Calculated properties

r²SCAN gives Zn<sub>3</sub>Pd<sub>12</sub>W [P4/mmm] a CIELAB lightness L* of 82, a CIE 1976 a* coordinate of 5, a CIELAB yellow-blue coordinate b* of 2 and a CIELAB chroma C* of 5. r2SCAN+rVV10 predicts that C<sub>11</sub>H<sub>11</sub>NO<sub>6</sub> [P-1] has a formation energy of -0.38 eV/atom. r2SCAN+rVV10 predicts that Y5SnBi4 [I4/m] has a number of electrons in occupied 4d states per Y atom of 1.9, a number of electrons in occupied 5s states per Sn atom of 1.4, an occupied Sn 5s band centre relative to E<sub>F</sub> of -6.72 eV, a number of electrons in occupied 5p states per Sn atom of 3.2, an occupied Sn 5p band centre relative to E<sub>F</sub> of -1.08 eV and a number of electrons in occupied 6s states per Bi atom of 1.6. r2SCAN+rVV10 predicts that C10H22N4O10 [C2] has a hole effective mass along the b axis of 7.1 m₀ and a hole effective mass along c of 15 m₀.